First-principles data

Within r²SCAN with HSE06 band edges, a holmium-for-calcium substitution (Ho(Ca)) in baghdadite (ZrCa3Si2O9) (at (0.12, 0.17, 0.09) on a 4e lattice site) (remark: further charges may be stable) is found to have a zero-phonon line for hole capture in charge state 0 of 4.90 eV, a lattice relaxation energy for hole capture by the 0 charge state of 1.19 eV, a mean phonon energy ħω for hole capture at q = 0 of 71 meV, a lower bound on the Huang–Rhys factor S for hole capture in charge state 0 of 16.7, a classical hole capture barrier from the configuration coordinate diagram (initial charge 0) of 2.90 eV and a luminescence band maximum for radiative capture of a hole by the defect with charge 0 of 3.71 eV. Within r²SCAN with HSE06 band edges, an oxygen vacancy (V(O)) in Nb2Ba4O9 (P63/m) (12i Wyckoff site with reduced coordinates (0.11, 0.36, 0.61)) (remark: further charges may be stable) is found to have a zero-phonon line for hole capture in charge state 0 of 3.59 eV, a lattice relaxation energy for hole capture by the 0 charge state of 0.91 eV, a mean phonon energy ħω for hole capture at q = 0 of 50 meV, a lower bound on the Huang–Rhys factor S for hole capture in charge state 0 of 18.3, a classical hole capture barrier from the configuration coordinate diagram (initial charge 0) of 1.98 eV and a luminescence band maximum for radiative capture of a hole by the defect with charge 0 of 2.68 eV. An oxygen-for-phosphorus substitution (O(P)) in BeK4P2 (R-3m) was studied in r²SCAN+rVV10 with HSE06 band edges, where its zero-phonon line for hole capture in charge state 0 equals 1.53 eV, its lattice relaxation energy for hole capture by the 0 charge state equals 0.64 eV, its luminescence band maximum for radiative capture of a hole by the defect with charge 0 equals 0.89 eV and its PL FWHM (300 K, hole capture, initial charge 0) equals 0.44 eV. Within r²SCAN with HSE06 band edges, a nitrogen-on-boron antisite defect (N(B)) in Mg8B5N10I (Imma) (Wyckoff site 8h, x = 0, y = 0.04, z = 0.65) (remark: further charges may be stable) is found to have a zero-phonon line for hole capture in charge state 0 of 2.02 eV, a lattice relaxation energy for hole capture by the 0 charge state of 1.30 eV, a mean phonon energy ħω for hole capture at q = 0 of 88 meV, a lower bound on the Huang–Rhys factor S for hole capture in charge state 0 of 14.8 and a classical hole capture barrier from the configuration coordinate diagram (initial charge 0) of 0.10 eV. Within r²SCAN with HSE06 band edges, a bismuth interstitial (Bi(i)) in Bi2Si2O7 (C2/m) (remark: further charges may be stable) is found to have a ZPL position for electron capture by a center of charge +3 of 1.83 eV, a Franck–Condon relaxation energy on electron trapping by the +3 charge state of 1.31 eV, a mean phonon energy ħω for electron capture at q = +3 of 34 meV and a classical CC-diagram barrier to nonradiative electron trapping by a defect of charge +3 of 0.05 eV. Within r²SCAN with HSE06 band edges, a sodium vacancy (V(Na)) in PbNaB5O9 (P21/c) (remark: further charges may be stable) is found to have a ZPL position for electron capture by a center of charge 0 of 4.33 eV, a Franck–Condon relaxation energy on electron trapping by the 0 charge state of 1.43 eV, a mean phonon energy ħω for electron capture at q = 0 of 110 meV, a classical CC-diagram barrier to nonradiative electron trapping by a defect of charge 0 of 1.48 eV, a PL band maximum ħω_max for radiative capture of a CBM electron in charge state 0 of 2.90 eV and a free-to-bound emission linewidth at room temperature (electron capture in charge state 0) of 0.94 eV. Within r²SCAN with HSE06 band edges, interstitial Cu in ZrF4 (P21/c) (remark: further charges may be stable) is found to have a zero-phonon line for hole capture in charge state +1 of 4.22 eV, a lattice relaxation energy for hole capture by the +1 charge state of 1.62 eV, a mean phonon energy ħω for hole capture at q = +1 of 49 meV, a lower bound on the Huang–Rhys factor S for hole capture in charge state +1 of 33.3, a classical hole capture barrier from the configuration coordinate diagram (initial charge +1) of 1.05 eV and a luminescence band maximum for radiative capture of a hole by the defect with charge +1 of 2.60 eV. Al on Si's site in Ba2Si5N8 (Pmn21) (site 4b at 0.25 0.66 0.19) was studied in r²SCAN with HSE06 band edges, where its ZPL position for electron capture by a center of charge 0 equals 3.13 eV, its Franck–Condon relaxation energy on electron trapping by the 0 charge state equals 0.76 eV, its mean phonon energy ħω for electron capture at q = 0 equals 70 meV, its lower bound on the Huang–Rhys factor S for electron capture in charge state 0 equals 10.8, its classical CC-diagram barrier to nonradiative electron trapping by a defect of charge 0 equals 1.84 eV and its PL band maximum ħω_max for radiative capture of a CBM electron in charge state 0 equals 2.36 eV.